CH$_{3}$OH(a) → CH$_{3}$(a) + OH(a) on Rh(211) precovered with 9.4 × 10¹⁴ CO/cm², A = 1.07 nm² by harmonic transition-state theory on r2SCAN+rVV10//rev-vdW-DF2 (remark: the same calculation in rev-vdW-DF2 missed its lab check on clean surfaces' barriers; the slab's lower magnetic state isn't used) -> log10 of the forward rate constant in s⁻¹ at 200 °C -7.6, log10 of the forward rate constant in s⁻¹ at 300 °C -4.1, log10 of the forward rate constant in s⁻¹ at 400 °C -1.6, log10 of the probability of reaction per impinging gas molecule at 300 °C, provided the layer does not block it -13.0
surface reaction HCO_ads → CH_ads + O_ads on single-crystal Ir(100) by harmonic transition-state theory on optB88-vdW//rev-vdW-DF2 (remark: the same calculation in rev-vdW-DF2 missed its lab check on barriers) -> log10 of the forward rate constant in s⁻¹ at 200 °C 6.9, log10 of the forward rate constant in s⁻¹ at 300 °C 8.0, log10 of the forward rate constant in s⁻¹ at 400 °C 8.8, log10 of the backward rate constant in site⁻¹ s⁻¹ at 300 °C and unit coverages 5.2
the reaction (CH3)3CNH2* → CH3C(CH2)(CH3)NH2* + H* on Ru(0001) precovered with 2.0 CH2CHCHCH2 per nm², 1.02 nm² cell by harmonic transition-state theory on optB88-vdW//rev-vdW-DF2 (remark: the same calculation in rev-vdW-DF2 missed its lab check on clean surfaces' barriers; may be too fast, as any rise to the separated fragments isn't counted) -> log10 of the forward rate constant in s⁻¹ at 200 °C 4.2, log10 of the forward rate constant in s⁻¹ at 300 °C 5.6, log10 of the forward rate constant in s⁻¹ at 400 °C 6.7